| compound | case | functional | remark | r(C-H) at charge 0 [angstrom] | harmonic C–H stretching wavenumber in charge state 0 [cm^-1] | anharmonic carbon-hydrogen stretching wavenumber, charge 0 [cm^-1] | harmonic C–²H stretching frequency, charge state 0 [cm^-1] | anharmonic C-D stretch wavenumber at charge state 0 [cm^-1] |
|---|---|---|---|---|---|---|---|---|
| C_Si–H complex near the interface between SiO2 and the polar faces of 4H-SiC | 3.2 Å into the 4H-SiC from interface 1, the Si face, (0001), of 4H-SiC against SiO2 | r2SCAN | one site in one model; the passivant doesn't stay bonded at the defect; this method missed its lab check | 1.121 | 2537 | 2116 | 1863 | 1652 |